First-principles data

Q: What does PET-OMat-S (machine-learned potential) give for a (100)-oriented Cs₂PdI₂Cl₄ surface (space group I4/mmm, #139) (12.1 Å thick)?
A: The E_surf is 0.08 J/m².

Task: estimate the optPBE-vdW result for a (110)-oriented Ag₂HgGeS₂Se₂ surface (space group Fmm2, #42) (8.6 Å thick).
Answer: ionization energy 5.89 eV

Q: What does DFT (LDA) give for a (100)-oriented intermetallic Sc₂ZrGa₂ surface (space group P4/mbm, #127) (11.4 Å thick)?
A: The WF is 3.75 eV.

Q: What does PBEsol+DMFT give for the (001) surface plane of molybdenum iridium nickel germanide (Mo₂IrNiGe₂) (space group P-4m2, #115) (12.6 Å thick)?
A: The maximum PM-phase persistent d-shell moment is 0.821 μB, the largest equal-time local magnetic moment of any d shell is 1.940 μB and the quasiparticle mass enhancement factor m*/m_b is 1.699.

Q: What does MACE-MPA-0 (machine-learned potential) give for CuAgAl2STe3 (space group P1)?
A: The B_0 is 48 GPa.

Q: What does r²SCAN+rVV10 give for a Fe_Ru center in ruthenium iodide (RuI₃) (space group P6₃/mcm, #193) (1/6 substitution) (remark: doubtful: the cells may be in different spin or electronic states, so their differences needn't come from the stated change)?
A: The substitution energy is -0.67 eV.

Q: What does DFT-r2SCAN give for a (110)-oriented intermetallic MgRuNiGa surface (space group F-43m, #216) (8.4 Å thick)?
A: The average nearest-neighbor distance is 2.533 Å, the vertical distance between the film's topmost and bottommost nuclei is 7.101 Å and the shortest nearest-neighbor distance is 2.470 Å.

Q: What does DFT-HSE06 give for a neutral Sn vacancy (9-fold site) in Pd2Sn (space group P-62m) (27-atom cell)?
A: The density of states within about 0.4 eV of the Fermi energy is 0.306 states/eV per atom.

Q: What does DFT-HSE06 give for double perovskite MgLa₂ZrO₆?
A: The shortest nearest-neighbor distance is 2.079 Å.

Q: What does DFT (LDA) give for ordered Sr₀.₅Ca₁.₅GeS₄ (space group C2, #5)?
A: The electron band mass is 0.59 m0.

Q: What does DFT-r2SCAN give for intermetallic Pd₉Cu₂Zn (space group P4/mmm, #123)?
A: The unit-cell edge length a is 3.860 Å and the lattice constant c is 11.48 Å.

Q: What does DFT-HSE06 give for the (100) surface of Sn2MnTe4 (space group C2/m) (13.5 Å film)?
A: The density of states within about 0.2 eV of the Fermi energy is 0.297 states/eV per atom, the near-E_F spin polarization is 22.22 % and the largest single-site spin moment (m_max) is 4.322 μB.

Task: estimate the DFT (LDA) result for the (11-20) surface plane of titanium tantalum zinc carbide (TiTaZnC) (space group R3m, #160) (9.2 Å thick) (remark: doubtful: it includes the strain energy of another functional's geometry).
Answer: E_surf 2.48 J/m²

Q: What does DFT-r2SCAN give for intermetallic Zr₂VCo₃ (space group R-3m, #166)?
A: The density of states within about 0.4 eV of the Fermi energy is 0.917 states/eV per atom.

Task: estimate the DFT-HSE06 result for the (010) surface plane of vanadium nickel germanide (VNiGe) (space group Pnma, #62) (3.6 Å thick).
Answer: density of states within about 0.2 eV of the Fermi energy 0.342 states/eV per atom

Q: What does TASK give for Mg2NF (space group I41/amd)?
A: The calculated smallest direct gap is 4.454 eV.

Q: What does DFT-PBEsol give for hafnium zirconium niobium nitride (Hf₆ZrNbN₈) (space group P3m1, #156)?
A: The density of states within about 0.4 eV of the Fermi energy is 0.260 states/eV per atom.

Task: estimate the PET-OMAD-S (machine-learned potential) result for CdAl₄SbP₃Se (space group Pm, #6).
Answer: polycrystalline shear modulus in the Voigt-Reuss-Hill approximation 31.30 GPa, aggregate Young's modulus Y (VRH) 81.37 GPa, highest zone-center phonon frequency of the computed cell 434.0 cm^-1, Hill-averaged Poisson ratio 0.300, polycrystalline longitudinal sound velocity 5.461 km s⁻¹ and transverse elastic wave velocity in the polycrystal 2.919 km s⁻¹

Task: estimate the SCAN+rVV10 result for intermetallic Hf₂Zr₂Co₂In₅ (space group P2/m, #10).
Answer: density of states within about 0.4 eV of the Fermi energy 0.486 states/eV per atom

Task: estimate the mTASK result for LaCoN3 (space group P-1).
Answer: calculated energy band gap 0.73 eV

Task: estimate the DFT-r2SCAN result for a Cd_Ni center in intermetallic Ni₂In₃ (space group P-3m1, #164) (1/12 substitution).
Answer: density of states within about 0.4 eV of the Fermi energy 0.304 states/eV per atom

Task: estimate the AM05 result for a neutral Pd_Te center in palladium telluride (Pd₃Te₂) (space group R32, #155) (35-atom supercell).
Answer: density of states within about 0.4 eV of the Fermi energy 0.508 states/eV per atom

Q: What does DFT-HSE06 give for a (11-20) film of Ta2Nb2C3 (about 8 Å thick (on the ordered crystal's own axes))?
A: The density of states within about 0.2 eV of the Fermi energy is 0.427 states/eV per atom.

Q: What does DFT-r2SCAN give for an Au_As center in luzonite (Cu₃AsS₄) (1/4 substitution)?
A: The substitution energy is 1.07 eV.

Task: estimate the DFT-r2SCAN result for a (110)-oriented intermetallic CrIr₅ surface (space group Amm2, #38) (3.4 Å thick).
Answer: total magnetic moment per atom 0.34 μB per atom

Q: What does HISS+SOC give for the (100) surface of Hg5S3Se2 (space group C2) (4.7 Å film)?
A: The ionization energy is 6.70 eV.

Task: estimate the DFT-r2SCAN result for a neutral In vacancy (site 2 of 2) in In2GaBP4 (space group Pm) (32-atom cell).
Answer: average outward displacement of the defect's nearest neighbors -0.522 Å and maximum atomic displacement in the host lattice 1.716 Å

Task: estimate the DFT-r2SCAN result for the (11-20) surface of HfTi3C2N2 (space group R3m) (6.1 Å film).
Answer: average nearest-neighbor distance 2.018 Å, vertical distance between the film's topmost and bottommost nuclei 4.738 Å and shortest nearest-neighbor distance 1.949 Å

Q: What does DFT-HSE06 give for a neutral Ni-on-Al antisite (next to 6 Al, 6 Co and 2 Ni) in Co5Ni2Al7 (space group C2/m) (28-atom cell)?
A: The density of states within about 0.4 eV of the Fermi energy is 0.266 states/eV per atom, the near-E_F spin polarization is 1.37 %, the net μ_spin per cell is 11.02 μB and the largest single-site spin moment (m_max) is 1.375 μB.

Q: What does DFT-PBEsol give for the (010) surface plane of indium selenide (In₃Se₄) (space group C2/m, #12) (9.9 Å thick)?
A: The WF is 4.57 eV.

Q: What does DFT-HSE06 give for ordered YTe₀.₅Se₀.₅ (space group P6₃/mmc, #194)?
A: The calculated energy band gap is 0.00 eV.

Q: What does DFT-r2SCAN give for a neutral v_O center (next to 3 Pt) in a sheet of manganese platinum oxide (MnPt₃O₈) (36-atom supercell) (remark: not the ground state)?
A: The thickness d from the bottommost to the topmost atom is 1.998 Å, the average outward displacement of the defect's nearest neighbors is -0.067 Å and the maximum atomic displacement in the host lattice is 0.125 Å.